DFT results

Calculations on the complex formed by interstitial nitrogen and interstitial nitrogen in w-AlN (charge +1, spin 1/2, about C1 symmetry, nucleus: Al with 5 N at 1.78 to 2.28 Å, 2.28 Å from the atom with the most spin) with hybrid DFT (HSE06) yield a quadrupole coupling eQVzz/h of ²⁷Al of -18.3 MHz, a field-gradient asymmetry η of 0.77, a net spin on the atom (in its Voronoi cell) of 0.008 electrons, a net s spin on the atom (in its PAW sphere) of 0.002 electrons and a net d spin on the atom (in its PAW sphere) of 0.004 electrons.